- bare GaAs(110), recoil ejection of As from the surface, kick 50° from the outward normal at a random open azimuth to the As atom, which has 3 As-Ga bonds to the surface and is outermost, 1.35 nm² cell at 0 K, one trajectory after a recoil of 10.06 eV: r²SCAN molecular dynamics force pulling the As atom back toward the surface at 15.84 fs -0.12 eV/Å, force pulling the As atom back toward the surface at 32.37 fs 0.98 eV/Å, force pulling the As atom back toward the surface at 48.48 fs 1.19 eV/Å, force pulling the As atom back toward the surface at 65.7 fs 1.41 eV/Å, force pulling the As atom back toward the surface at 86.68 fs 1.24 eV/Å, force pulling the As atom back toward the surface at 112.17 fs 0.96 eV/Å